First-principles data

According to DFT-r2SCAN, Au1 Ge1 La1 (P6_3mc) has a density of 9.46 g/cm³, a cohesive energy of 4.72 eV/atom and a states at Fermi level of 0.19 per eV per atom.
According to DFT-r2SCAN, H1 Ni1 O2 (Pmn2_1) has a spin polarisation of a current along its best direction of 0.0 %, a largest altermagnetic splitting of 0.00 eV, a mean altermagnetic splitting of 0.000 eV and a lead of the best altermagnetic order over the best other of -185.1 meV per magnetic atom.
At the DFT-r2SCAN level, Ba3 Bi2 O9 Te1 (P-3c1) shows an energy of formation of -2.1 eV/atom.
According to DD-r²SCANH with spin-orbit coupling, gamma-Ca2GeO4 has a calculated band gap of 7.2 eV.
According to a fit to the RPA's screening (on r²SCAN's bands), Lu2 Mo1 O10 Se2 (P-1) has an inverse range of the screening of 1.42 Å⁻¹.
According to DFT-r2SCAN, Ru1 Se1 V1 (F-43m) has a net moment of 0.3 μB/atom.
According to DFT-r2SCAN, Re2 Y1 (Fd-3m) has a bulk modulus of 213 GPa.
According to r²SCAN+rVV10, SrCdHf2O6 (R3) has an energy of formation of -3.3 eV/atom.
According to r²SCAN+rVV10, Ba1 Cr1 Se3 (P6_3/mmc) has a density of 5.73 g/cm³, an energy above competing phases of 62 meV/atom, a cohesive energy of 4.15 eV/atom and a states at Fermi level of 0.92 per eV per atom.
According to r²SCAN+rVV10, Br1 Li4 N1 (R-3m) has a net moment of 0.0 μB/atom.
At the DFT-r2SCAN level, body-centered tetragonal Pa shows a density of 15.67 g/cm³, an energy above competing phases of 1 meV/atom, a cohesive energy of 6.37 eV/atom and a states at Fermi level of 2.16 per eV per atom. Experimentally, it has a density of 15.4 g/cm³ (293 K, given as specific gravity) and a cohesive energy of 563 kJ/mol (sublimation enthalpy to atoms).
According to r²SCAN+U, Co1 O4 V1 Zn1 (Imma) has an energy of formation of -1.9 eV/atom.
At the r²SCAN+U+rVV10 level, Cl3 Rb1 Ti1 (Cmcm) shows a volume of 26 Å³/atom.
According to DFT-r2SCAN, Cs2Ta(O2)F5 (P1) has a net moment of 0.0 μB/atom.
At the DFT-r2SCAN level, Ca2 O6 Re1 Ti1 (C2/m) shows a volume of 12 Å³/atom.
According to DFT-r2SCAN, Be6 Cr2 Sc1 (R-3m) has an energy of formation of -0.2 eV/atom.